Within r2SCAN, the (100) facet of MgCu4Sn-type Ni₄MgNd is found to have a work function φ of 3.94 eV.